Simulation summary

At the DFT-r2SCAN level, Mn2GaGe in I4mm shows a NN Ga–Ge separation of 2.50 Å, a NN Mn–Ga separation of 2.63 Å and a NN Mn–Ge separation of 2.63 Å.

According to DFT-r2SCAN, Ti3RhIr2Ga3 in P-62m has a L* (CIELAB colour) of 80, a CIE a* of -2, a CIE 1976 b* coordinate of 4 and a C*ab of 4.

At the r²SCAN+U level, Ba3YMo2O9 in C2/m shows an energy separation to the next valence band of the same spin of 0.00 eV.

According to DFT-r2SCAN, tetragonal LiZrPd in #129 has a ρλ along the worst axis of 23.1 ×10⁻¹⁶ Ω m².

At the DFT-r2SCAN level, tetragonal Sr2Pt4GaGe3 in #115 shows a Sr-site Vzz of 1.35 ×10²¹ V/m², an asymmetry parameter of the electric field gradient at Sr of 0.22, a modulus of the strontium nuclear quadrupole coupling e²Qq/h of 9.94 MHz, a highest Sr NQR frequency of 1.65 MHz, a Ga-site Vzz of -2.58 ×10²¹ V/m² and an asymmetry parameter of the electric field gradient at Ga of 0.00.

According to r²SCAN+rVV10, monoclinic Rb2YPuSe4 in #10 has a magnetic moment of 0.62 μB/atom.

According to DFT-r2SCAN, orthorhombic RhPd5Au6 in #71 has a ρλ along the worst axis of 13.7 ×10⁻¹⁶ Ω m² and a transport spin polarisation of 65 %.

At the DFT-r2SCAN level, hexagonal AgAuGa in #187 shows an enthalpy of formation of -0.10 eV atom⁻¹.

At the DFT-r2SCAN level, orthorhombic Ti2CrGe6 in #21 shows a bare plasma frequency ωpl of 2.88 eV, a Fermi velocity vF (rms) of 4.05 ×10⁵ m/s, an electrical resistivity times electron MFP of 26.1 ×10⁻¹⁶ Ω m², a minimum unscreened plasma frequency of 1.50 eV, an ωp,max of 3.52 eV and a ρλ product along the best axis of 17.2 ×10⁻¹⁶ Ω m².

At the DFT-r2SCAN level, Nb3B2As in P63/mmc shows a reflectance (λ = 450 nm) of 48 %, a reflectance (λ = 550 nm) of 51 %, a reflectance (λ = 633 nm) of 50 % and a reflectance (λ = 650 nm) of 50 %.

According to r²SCAN+rVV10, CaLaAu2Sb2 in P63/mmc has a reflectance (λ = 450 nm) of 47 %, a reflectance (λ = 550 nm) of 37 %, a reflectance (λ = 633 nm) of 37 % and a reflectance (λ = 650 nm) of 38 %.

According to DFT-r2SCAN, Sr2Pt3Al4Ge in P-4m2 has an unscreened intraband plasma energy of 4.73 eV, a minimum unscreened plasma energy over polarizations of 2.13 eV, a lowest plasmon excitation energy of 14.05 eV, a plasmonic figure of merit −ε′/ε″ at 633 nm of 0.54, an opaque-surface solar absorptance α_sol of 33 % and a luminous transmittance of a 10 nm thick film of 27 %.